Compound, Space group, Method, Calculated smallest direct gap [eV], Calculated band gap including spin-orbit coupling [eV], Calculated min. direct gap (incl. SOC) [eV]
CuLa2CsTeS3, "Cmcm, No. 63", hybrid DFT (HSE06), 2.34, 2.22, 2.32